DFT-r2SCAN gives In4GaP3As2 (Imm2) a direction-averaged hole mass m_h (harmonic mean) of 0.125 m0.